Task: estimate the HSE06 on r²SCAN+rVV10 geometries result for a free-standing (010) film of 8 cation layers cut from polar orthorhombic (Pca21) HfO2 (polar axis c, with 2 × (O replaced by 2 F) on each face per 26 Å² cell) (remark: this method missed its lab check; the k-mesh can miss a band edge).
Answer: ionisation energy (from the bulk band edge, mean of both faces) 8.53 eV

Task: estimate the r²SCAN+rVV10 result for a free-standing (110) slab of monoclinic (P21/c) ZrO2 with 8 cation layers (3 HCl adsorbed on each surface per 39 Å² cell) (remark: the same calculation in HSE06 missed its lab check; sensitive to the arrangement of H; the k-mesh can miss a band edge).
Answer: ionisation energy (from the bulk band edge, mean of both faces) 8.84 eV

Task: estimate the HSE06 on r²SCAN+rVV10 geometries result for a free-standing (010) film of 6 cation layers cut from monoclinic (P21/c) Hf0.5Zr0.5O2 (Hf and Zr in alternate planes, at -1.5% biaxial strain, bare) (remark: this method missed its lab check; the k-mesh can miss a band edge).
Answer: ionisation energy (from the bulk band edge, face with the higher vacuum level) 9.10 eV and ionisation energy (from the bulk band edge, face with the lower vacuum level) 9.07 eV

Task: estimate the r²SCAN+rVV10 result for a freestanding anatase (I41/amd) TiO2 (112) slab with 6 cation layers (under +2% biaxial strain, clean surfaces) (remark: not checked against measurements; the k-mesh can miss a band edge).
Answer: ionisation energy (mean of both faces) 8.15 eV, electron affinity (mean of both faces) 5.45 eV and calculated band gap (counting any surface states) 2.70 eV

Q: What does r²SCAN+rVV10 give for an unsupported monoclinic θ-Al2O3(001) film (C2/m, 6 cation layers) (indices based on a 11.8 × 2.9 × 5.6 Å unit cell, 2×1 supercell, coverage of 1 H2O per 34 Å² on each side) (remark: not checked against measurements; sensitive to the arrangement of H; the k-mesh can miss a band edge)?
A: The ionisation energy (mean of both faces) is 6.55 eV, the electron affinity (mean of both faces) is 2.07 eV and the calculated band gap (counting any surface states) is 4.48 eV.